{"formula": "amorphous InGaZnO4", "case": "Zn atom (bonded to 4 O; 3.71 Å from the defect) at interstitial H (charge -1; as H on metal; nearest metals In at 1.9 Å, In at 2.0 Å, Zn at 3.3 Å, Zn at 3.3 Å and Ga at 3.3 Å)", "xc": "HSE06 on r2SCAN geometries", "remark": "such values missed their lab check; a learned potential made the glass; usually not the lowest form at this charge", "zinc-67 quadrupolar coupling C_Q [MHz]": -21.6}